Compound & Space group & System & Method & Remark & Result \\
\hline
Ti6O(010) slab & Cmmm & film 8.1 angstroms in thickness & r²SCAN & - & WF 3.5 eV \\
AgCu5 & P4/mmm & - & r²SCAN+SOC & doubtful: it includes the strain energy of another functional's geometry & formation energy per atom 0.1 eV per atom \\
Li2CaAg2P2 & R-3m & (10-11) surface, 3.6 Å film & HSE06 & doubtful: it includes the strain energy of another functional's geometry & surface energy γ 1.0 J m⁻² \\
double perovskite Ca2AlTaO6(010) slab & - & film 5.4 angstroms in thickness & r²SCAN+rVV10 & - & ionization potential 5.2 eV \\
Mo3C2Si & P6_3/mmc & niobium substitutional on molybdenum (6-fold site), sublattice concentration 1/24 & PET-OMat-S (machine-learned potential) & - & substitutional energy -1.2 eV \\
K2In2I5Br & P1 & - & PET-OMAD-S+D3(BJ) (machine-learned potential) & - & Hill-averaged shear modulus GH 4.36 GPa; Hill Young's modulus EH 12.05 GPa; Γ-point frequency of the computational cell's topmost phonon branch 143.8 1/cm; mixing enthalpy with respect to R3 KInI3 and R3 KInBr3 2.731 meV/atom; ν (Hill average) 0.381; polycrystalline P-wave velocity 2.263 km/s \\
Zr4AuN3 & P6_3/mmc & carbon substitutional on nitrogen (site 2 of 2), sublattice concentration 1/18 & r²SCAN+SOC & - & DOS within ~0.4 eV of EF 0.381 states/eV per atom \\
HfZr5FeAs2 & Amm2 & - & r²SCAN & - & cell volume per atom 19 Å³/atom \\